Simulation summary

* low-density non-crystalline InGaZnO4 (mass density 4.75 g/cm³), O atom (bonded to 1 Ga and 2 Zn; 3.34 Å from the defect) at an O vacancy holding two H (charge +2; as one H on metal and a hydroxyl; the missing O was bonded to 1 In and 3 Zn; nearest metals Zn at 1.9 Å, In at 1.9 Å, Zn at 2.0 Å, Zn at 3.1 Å and Zn at 3.2 Å): LAK on r2SCAN geometries (remark: such values missed their lab check; a learned potential made the glass) ¹⁷O quadrupolar coupling constant C_Q 4.35 MHz